Computed values

AlScBeSe4 (#82) / mBJ / directionally averaged hole effective mass (harmonic mean) 4.118 m_e
CdMgBe2Se4 (#82) / LDA / directionally averaged hole effective mass (harmonic mean) 0.363 m_e